Simulation summary

## tellurium-doped R3m InGaZnO4 with a dopant concentration of 1.4×10²¹ cm⁻³ (11.1% of the gallium sites), crystal with Ga and Zn in separate layers, periodic array of neutral dopants, at the undoped r2SCAN lattice, site symmetry m, no spin-orbit coupling
HSE06 on r²SCAN geometries results
remark: not checked against measurements; another form is close in energy, and other methods may prefer it
theoretical mean energy of the majority-spin Te p level in the gap above the valence band edge: 2.04 eV
theoretical E_min − E_VBM of the majority-spin Te p in-gap band: 2.03 eV
theoretical upper edge of the majority-spin tellurium p level in the band gap above the valence-band maximum: 2.06 eV
occupancy of the majority-spin Te p level in the band gap: 100 %
Te weight of the majority-spin Te p gap level: 53 %